First-principles data

Calculations on substitutional O at the Co site 0.1 Å below the Co/Si-terminated CoSi(100) surface (O does not stay on-site when relaxed) with RPBE on rescaled rev-vdW-DF2 geometries (remark: the same calculation in rev-vdW-DF2 missed its lab check on pure metals) yield an energy change on moving the impurity to this site from an equivalent site 4.3 Å below the surface of -3.20 eV.
With HISS, we obtain for a dangling bond of Si3≡C• type near the SiO₂/4H-SiC(11-20) interface (distance 0.9 Å from interface 2 into 4H-SiC) (remark: one site in one model; one charge is only metastable; the same calculation in HSE06 failed its lab check) a +1/0 trap level above the valence band edge of 4H-SiC of -0.04 eV.